indium zinc oxide (amorphous, 1 In per 5 Zn), O atom (neighbours Zn at 1.90 Å (which has 3 O), Zn at 1.92 Å (3 O), Zn at 1.98 Å (4 O), Zn at 2.01 Å (4 O); 3.5 Å from the defect) at an O vacancy holding one H (charge +1; as H on metal; the missing O was bonded to 1 In and 3 Zn; nearest metals In at 2.0 Å, Zn at 2.1 Å, Zn at 2.3 Å, Zn at 3.1 Å and Zn at 3.2 Å); r2SCAN (remark: such values missed their lab check; a learned potential made the glass); ¹⁷O quadrupole coupling constant (C_Q): -2.07 MHz; EFG tensor asymmetry: 0.38
amorphous In-Ga-Zn oxide (In:Ga:Zn = 1:2:1), O atom (bonded to 2 In, 1 Ga and 1 Zn; 2.97 Å from the defect) at interstitial H (charge -1; as a hydroxyl; nearest metals Ga at 2.5 Å, In at 2.7 Å, In at 3.0 Å, Ga at 3.1 Å and Zn at 3.1 Å); r2SCAN (remark: such values missed their lab check; a learned potential made the glass; it may ionize in a larger cell; metals trap two of the electrons, and in HSE06 such forms are almost never as stable as charge +1); ¹⁷O quadrupole coupling constant (C_Q): 2.58 MHz; EFG tensor asymmetry: 0.22
glassy Ga2O3, O atom (bonded to 3 Ga; 2.67 Å from the defect) at an O vacancy with one H 3.0 Å away (charge -1; as H on metal; the missing O was bonded to 3 Ga; the metals nearest to the vacant site are Ga at 1.5 Å, Ga at 1.8 Å, Ga at 2.3 Å, Ga at 3.2 Å and Ga at 3.5 Å); r2SCAN (remark: such values missed their lab check; a learned potential made the glass; metals trap two of the electrons); ¹⁷O quadrupole coupling constant (C_Q): 6.60 MHz; EFG tensor asymmetry: 0.39
gallium zinc oxide (amorphous, 2 Ga per 1 Zn), O atom (bonded to 2 Ga and 1 Zn; 2.73 Å from the defect) at interstitial H (charge +1; as a hydroxyl; nearest metals Zn at 2.3 Å, Ga at 2.4 Å, Zn at 2.8 Å, Ga at 3.0 Å and Ga at 3.1 Å); r2SCAN (remark: such values missed their lab check; a learned potential made the glass); ¹⁷O quadrupole coupling constant (C_Q): 5.95 MHz; EFG tensor asymmetry: 0.58
amorphous Ga-Zn oxide (Ga:Zn = 1:2), O atom (neighbours Ga at 1.78 Å (which has 4 O), Zn at 1.91 Å (4 O), Zn at 1.94 Å (5 O); 3.29 Å from the defect) at an O vacancy holding one H (charge -1; as H on metal; the missing O was bonded to 2 Ga and 1 Zn; nearest metals Zn at 1.8 Å, Ga at 1.9 Å, Ga at 2.1 Å, Zn at 2.7 Å and Ga at 3.4 Å); HSE06 on r2SCAN geometries (remark: such values missed their lab check; a learned potential made the glass; metals trap two of the electrons, and in HSE06 such forms are almost never as stable as charge +1); ¹⁷O quadrupole coupling constant (C_Q): 4.31 MHz; EFG tensor asymmetry: 0.64
amorphous Ga-Zn oxide (Ga:Zn = 1:1), O atom (bonded to 4 Zn; 3.06 Å from the defect) at interstitial H (charge +1; as a hydroxyl; nearest metals Zn at 2.2 Å, Ga at 2.3 Å, Zn at 2.4 Å, Zn at 2.6 Å and Ga at 2.6 Å); HSE06 on r2SCAN geometries (remark: such values missed their lab check; a learned potential made the glass); ¹⁷O quadrupole coupling constant (C_Q): 1.85 MHz
amorphous In-Ga-Zn-O (In:Ga:Zn = 1:4:1), O atom (bonded to 1 In and 2 Ga; 2.40 Å from the defect) at interstitial H (charge -1; as H on metal; nearest metals In at 1.7 Å, Ga at 2.6 Å, In at 2.7 Å, Ga at 2.8 Å and Zn at 2.8 Å); HSE06 on r2SCAN geometries (remark: such values missed their lab check; a learned potential made the glass; usually not the lowest form at this charge); ¹⁷O quadrupole coupling constant (C_Q): 5.92 MHz
indium gallium oxide (amorphous, 1 In per 2 Ga), O atom (bonded to 1 In and 2 Ga at 1.82 to 2.09 Å), sample 5, generated by quenching, no defect introduced; r2SCAN (remark: such values missed their lab check; a learned potential made the glass); ¹⁷O quadrupole coupling constant (C_Q): 3.72 MHz; EFG tensor asymmetry: 0.62